HSE run on PbHg2MgTeS3 in P1 (remark: doubtful: it includes the strain energy of another functional's geometry) finished: ΔH_mix relative to PbHg2MgTe4 (I-4) and PbHg2MgS4 (I-4) = -5.935 meV/atom